{"compound": "Pb2Cs2I2Cl3Br", "space_group": "Amm2, no. 38", "method": "B3LYP", "remark": "doubtful: it includes the strain energy of another functional's geometry", "mixing energy relative to Cs2Pb2Cl5Br and Cs2Pb2I5Br in the Amm2 structure [meV/atom]": 6.690}
{"compound": "Cs2Pb2I3Cl2Br", "space_group": "Amm2", "method": "r2SCAN+SOC", "remark": "doubtful: the cell and its end members may not have kept one structure", "mixing energy relative to Cs2Pb2Cl5Br and Cs2Pb2I5Br in the Amm2 structure [meV/atom]": 7.785}
{"compound": "Pb2Cs2I4ClBr", "space_group": "Amm2, no. 38", "method": "r2SCAN meta-GGA", "remark": "doubtful: the cell and its end members may not have kept one structure", "mixing energy relative to Cs2Pb2Cl5Br and Cs2Pb2I5Br in the Amm2 structure [meV/atom]": 6.670}